Simulation summary

Pb2HgS3 (P3m1) was studied in GGA-PBEsol, where its atomic volume equals 30.7 Å^3/atom.
Within GGA-PBE, monoclinic W6C5 (tungsten carbide) (C2/m) is found to have an atomic volume of 11.0 Å^3/atom.
Within GGA-PBE, trigonal Sc2InGaO6 (scandium indium gallium oxide) (P-3m1) (+2% biaxial strain in the (0001) plane) is found to have a calculated direct gap E_g,dir of 1.917 eV.
monoclinic Mg2LaNbO6 (magnesium lanthanum niobium oxide) (C2/m) was studied in AM05, where its formation energy from the elements equals -2.77 eV atom⁻¹.
monoclinic Mg3CdHgSSe4 (Pm) (+2.4% biaxial strain in the (001) plane) was studied in HSE06@PBE, where its calculated direct gap E_g,dir equals 1.496 eV.
Within GGA-PBE, orthorhombic Zr3Co2Ge3 (zirconium cobalt germanide) (Cmcm) is found to have an atomic volume of 16.5 Å^3/atom.
Within GGA-PBEsol, rhombohedral Ce2SbBi (R-3m) is found to have a formation energy from the elements of -0.85 eV atom⁻¹.
trigonal Ge2Si5C5 (P3m1) (at 1 GPa) was studied in r2SCAN+rVV10, where its calculated bandgap energy equals 0.00 eV.
hexagonal FeSe (P63/mmc) was studied in GGA-PBE, where its lattice parameter a equals 3.835 Å, its c-axis lattice parameter equals 5.025 Å, its crystal density equals 6.996 g/cc, its ⟨d_NN⟩ equals 2.529 Å and its shortest interatomic distance involving Fe equals 2.512 Å. In the lab, it shows a = 3.61, c = 5.87 Å (NiAs type) and a density of 6.7 g/cm³ (hexagonal, 298 K).
trigonal Mo4S2SeTe5 (P3m1) was studied in r2SCAN meta-GGA (remark: doubtful: it includes the strain energy of another functional's geometry), where its formation energy from the elements equals -0.49 eV atom⁻¹.
AgScO2 (R-3m) (on the lattice of KScO2) was studied in DFT-LDA, where its softest optical mode frequency at q = 0 (negative if unstable) equals -75.15 cm⁻¹.
orthorhombic PtPdGeSi (Pmn21) was studied in PET-OMat-S (machine-learned potential), where its atomic volume equals 16.0 Å^3/atom.